Computed values

We ran r2SCAN with HSE06 band edges on Y vacancy in SrY2O4 [Pnma] (site 4c at 0.08 0.25 0.39) (remark: further charges may be stable) and found that its ZPL position for electron capture by a center of charge -2 is 3.41 eV, its Franck-Condon shift d<sub>FC</sub> for capture of an electron by a center of charge -2 is 1.10 eV, its ⟨ħω⟩ (e⁻ capture, initial q = -2) is 47 meV, its lower limit of the Huang-Rhys parameter for electron capture at q = -2 is 23.4, its classical NMP barrier (e⁻ capture, initial charge state -2) is 1.22 eV and its peak emission energy E<sub>em</sub> for electron capture at charge -2 (if radiative) is 2.31 eV.

We ran HSE06 on a (001)-oriented surface of FeB<sub>2</sub>O<sub>4</sub> [P-1, no. 2] (terminated by O over B, from the bulk band edges) and found that its E<sub>vac</sub> − E<sub>CBM</sub> is 2.65 eV.